DFT results

r²SCAN predicts that La<sub>2</sub>Ir<sub>3</sub>CuSi<sub>4</sub> (P-4m2, #115) has a Fermi-level DOS including spin-orbit effects of 0.50 per eV per atom and a spin-orbit-corrected cohesive energy E<sub>coh</sub> of 5.87 eV/atom.
r²SCAN+rVV10 gives Fr<sub>2</sub>NaYbI<sub>6</sub> (Fm-3m, #225) a Fermi-level DOS including spin-orbit effects of 0.61 per eV per atom.